Computed values

Within HSE06, a neutral lanthanum-site vacancy in La$_{2}$Au$_{4}$GaSi$_{3}$ [#115] (30-atom cell, from the pure elements) (remark: doubtful: it includes the strain energy of another functional's geometry) is found to have an E$_{form}$ of 4.9 eV.
Sc2TaNbO8 [P2] was studied in r2SCAN, where its median of the optical transition energies equals 7.648 eV and its mixing enthalpy with respect to Pnc2 ScTaO$_{4}$ and Pnc2 ScNbO$_{4}$ equals 0.973 meV per atom.
Within HISS+SOC, Cr substituting for Ru in Ru2B3 [P63/mmc] (1 in 16) is found to have a mean density of states in a window of roughly ±0.4 eV centred on E$_{F}$ of 0.162 states/eV per atom.
Within PBEsol, the (110) surface of Fe2Pt4Ni3 [C2/m] (10.2 Å film) is found to have a total magnetic moment per atom of 1.0 μB/atom.
Neutral niobium on the tantalum site (site 2 of 2) in TaNb$_{2}$P$_{3}$ [#8] (48-atom cell, from the pure elements) was studied in N12 (remark: doubtful: it includes the strain energy of another functional's geometry), where its E$_{form}$ equals -0.2 eV.
Within r²SCAN+D3(BJ), neutral interstitial boron in Sb$_{2}$Se [#164] (36-atom cell) is found to have a max. displacement of host atoms of 1.020 Å.
An antimony-on-sulfur substitution in Na$_{2}$CoS$_{2}$ [#72] (1 in 12) was studied in r2SCAN, where its mean density of states in a window of roughly ±0.4 eV centred on E$_{F}$ equals 0.246 states/eV per atom, its spin polarisation in the vicinity of the Fermi level equals -36.29 %, its total spin magnetic moment of the cell equals 17.36 μ_B and its largest single-site spin moment (m$_{max}$) equals 2.372 μ_B.
Within PBEsol, a (100) film of HfTaSi (about 11 Å thick (on the ordered crystal's own axes)) is found to have a computed bandgap energy of 0.0 eV.
U$_{2}$TlSe$_{6}$ [#71] was studied in PBEsol, where its total magnetic moment per atom equals 0.4 μB/atom.
The (110) surface of V3SiC [Cmcm] (5.8 Å film) was studied in r2SCAN, where its workfunction equals 3.7 eV.
Zr$_{3}$GaSe [#63] was studied in MACE-MPA-0 (machine-learned potential) (remark: doubtful: it relaxed to a cell whose proportions differ from the given one's by over 8%), where its G$_{Hill}$ equals 41.78 GPa, its aggregate Young's modulus Y (VRH) equals 110.9 GPa, its maximum zone-centre vibrational frequency of the computational cell equals 284.9 cm^-1, its Poisson's ratio ν$_{H}$ in the Hill approximation equals 0.327, its polycrystalline P-wave velocity equals 4.918 km/s and its shear sound speed (polycrystalline) equals 2.494 km/s.
Within r2SCAN, a germanium-on-niobium substitution in palmierite-type Ba$_{3}$Nb$_{2}$O$_{8}$ [#166] (1 in 4) is found to have a total spin magnetic moment of the cell of 1 μ_B and a largest single-site spin moment (m$_{max}$) of 0.350 μ_B.
Within r2SCAN, neutral interstitial hydrogen in Ga$_{5}$AlN$_{3}$P$_{3}$ [#8] (36-atom cell) is found to have a max. displacement of host atoms of 0.111 Å.
Within r2SCAN, the (10-10) surface plane of NbIrIn [#189] (13.3 Å film) is found to have a workfunction of 4.4 eV.
The (1 1 0) surface plane of Ti$_{4}$WRu$_{3}$ [#123] (4.3 Å film) was studied in r2SCAN, where its mean nearest-neighbour (NN) spacing equals 2.496 Å, its distance between the top and bottom atomic planes of the slab equals 2.293 Å and its smallest interatomic separation equals 2.479 Å.
A gallium-on-aluminum substitution in SrNiAl$_{2}$ [#166] (1 in 16) was studied in SevenNet-0 (machine-learned potential), where its ΔE$_{sub}$ equals -0.1 eV.